Formula & Symmetry & System & Functional & Remark & Result \\
\hline
AlN (aluminum nitride) & - & tungsten substitutional on aluminum (WAl) & r2SCAN with HSE06 band edges & - & highest stable defect charge state 3 e; lowest stable charge state -2 e \\
2H-molybdenum disulfide & - & interstitial silicon (Si$_{\mathrm{i}}$) & HSE06 & a lower state may be missing; a further charge may be stable; this method missed its lab check & highest stable defect charge state 2 e; lowest stable charge state -2 e \\
rutile MgF2 & P42/mnm & Fe on Mg's site & HSE06 & this method missed its lab check & highest stable defect charge state 1 e; lowest stable charge state -1 e \\
3C-SiC & F-43m & Be on C's site & r2SCAN with HSE06 band edges & a further charge may be stable & highest stable defect charge state 4 e; lowest stable charge state -1 e \\
In4AsP3 & P-43m & Se on P's site, an ordered alloy & HSE06 & this method missed its lab check & highest stable defect charge state 1 e; lowest stable charge state 0.00 e \\
2H-WSe2 & P63/mmc & interstitial Ta & r2SCAN+rVV10 with HSE06 band edges & a lower state may be missing; a charge may not be stable; a further charge may be stable & highest stable defect charge state 3 e; lowest stable charge state -2 e \\
ordered In$_{0.125}$Al$_{0.875}$N & Cm, no. 8 & bromine substitutional on nitrogen (BrN), an ordered alloy, on the 2a site with 4 Al neighbours at a mean 1.94 Å & r2SCAN with HSE06 band edges & a lower state may be missing; a further charge may be stable & highest stable defect charge state 2 e; lowest stable charge state 1 e \\
Si (silicon) & - & interstitial boron (B$_{\mathrm{i}}$) & DD-RSH-CAM & a lower state may be missing; the guest may have taken a host atom's site; a further charge may be stable; this method missed its lab check & highest stable defect charge state 1 e \\
ZnInGaO4 & R3m & La on Zn's site & DD-RSH-CAM & a further charge may be stable; this method missed its lab check & highest stable defect charge state 1 e; lowest stable charge state 0.00 e \\
InAs (indium arsenide) & - & interstitial potassium (K$_{\mathrm{i}}$) & r2SCAN+rVV10 with HSE06 band edges & a lower state may be missing; this method missed its lab check & highest stable defect charge state 1 e; lowest stable charge state 0.00 e \\
beta-silicon nitride & P6$_3$/m, no. 176 & rhodium substitutional on silicon (RhSi) & DD-RSH-CAM & - & highest stable defect charge state 1 e \\
rutile TiO2 & P42/mnm & F on O's site & r2SCAN with HSE06 band edges & a further charge may be stable; this method missed its lab check & highest stable defect charge state 1 e; lowest stable charge state 0.00 e \\
LiNbO3-type lithium tantalate & - & gallium substitutional on lithium (GaLi) & r2SCAN with HSE06 band edges & a further charge may be stable & highest stable defect charge state 2 e; lowest stable charge state 0.00 e \\
MgO (magnesium oxide) & - & nickel substitutional on magnesium (NiMg) & r2SCAN with HSE06 band edges & a further charge may be stable; this method missed its lab check & highest stable defect charge state 2 e; lowest stable charge state -1 e \\
A-lanthanum oxide & - & palladium substitutional on lanthanum (PdLa) & r2SCAN with HSE06 band edges & a further charge may be stable & highest stable defect charge state 3 e; lowest stable charge state -3 e \\
As$_2$Se$_3$ (arsenic triselenide) & C2/m, no. 12 & interstitial carbon (C$_{\mathrm{i}}$) & DD-RSH-CAM & a lower state may be missing; a charge may not be stable; this method missed its lab check & highest stable defect charge state 4 e \\
Ta3N5 & Cmcm & interstitial F & DD-RSH-CAM & a lower state may be missing; the guest may have taken a host atom's site; this method missed its lab check & highest stable defect charge state 3 e \\
HfO2 & Pca21 & interstitial Cr & r2SCAN with HSE06 band edges & a lower state may be missing; a further charge may be stable; the carriers may be the host's own; a charge may not be stable & highest stable defect charge state 5 e \\
h-boron nitride & - & interstitial manganese (Mn$_{\mathrm{i}}$) & HSE06 & a lower state may be missing; a further charge may be stable; this method missed its lab check & highest stable defect charge state 2 e \\
Sn on Si's site in free-standing monolayer MoSi2N4 & - & - & dielectric-dependent range-separated hybrid r2SCAN & - & most positive thermodynamically stable charge 0.00 e; most negative stable charge state -2 e \\
alpha-germanium telluride & R3m, no. 160 & iodine substitutional on tellurium (ITe) & r2SCAN+rVV10 with HSE06 band edges & a further charge may be stable; this method missed its lab check & highest stable defect charge state 1 e; lowest stable charge state 0.00 e \\
GaAs (gallium arsenide) & - & ruthenium substitutional on gallium (RuGa) & DD-RSH-CAM & - & highest stable defect charge state 1 e; lowest stable charge state -1 e \\
cubic boron arsenide & - & carbon substitutional on boron (CB) & r2SCAN with HSE06 band edges & a further charge may be stable; this method missed its lab check & highest stable defect charge state 1 e; lowest stable charge state 0.00 e \\
α-tin monoxide & - & gold substitutional on tin (AuSn) & r2SCAN+rVV10 with HSE06 band edges & this method missed its lab check & highest stable defect charge state 0.00 e \\